Simulation summary

| Formula | Space group | Functional | non-4f contribution to the total magnetic moment [μB per formula unit] | Magnetization excluding 4f moments [T] | Percentage spin polarisation at EF without 4f moments |
|---|---|---|---|---|---|
| bcc Nd | Im-3m | DFT (r2SCAN) | 0.50 | 0.16 | 21 |
| Nd5Tl3 | I4/mcm | DFT (r2SCAN) | 0.51 | 0.024 | 22 |